PBEsol gives the ZrCuGe(001) surface in P4/nmm, No. 129 (6.7 Å film) a DOS within ~0.2 eV of EF of 0.902 states/eV per atom.

GAM predicts that the B19 NbPt(100) surface (6.9 Å film) has a DOS within ~0.2 eV of EF of 1.172 states/eV per atom.

LDA gives TiAuAl in P6̄m2, No. 187 a DOS within ~0.2 eV of EF of 0.851 states/eV per atom and a Fermi-surface average of vF of 2.916 10⁵ m/s.

WC predicts that the ordered TiIn₀.₅Al₀.₅(110) surface in P4/mmm, No. 123 (8.1 Å film) has a DOS within ~0.2 eV of EF of 1.073 states/eV per atom.

HISS gives the Ba₂NiO₄(001) surface in I4/mmm, No. 139 (6.4 Å film) (remark: doubtful: the average over energy may be far from the value at the Fermi level itself, and can even change the other way) a DOS within ~0.2 eV of EF of 0.383 states/eV per atom.

LDA gives the Ti₂V₃Si₄(010) surface in P2₁/c, No. 14 (6.4 Å film) a DOS within ~0.2 eV of EF of 0.922 states/eV per atom.

HISS gives RuNi in P3m1 a DOS within ~0.2 eV of EF of 0.582 states/eV per atom.

GAM predicts that the MgIn₄Ga₄(001) surface in I4/mmm, No. 139 (9.4 Å film) (remark: doubtful) has a DOS within ~0.2 eV of EF of 0.382 states/eV per atom.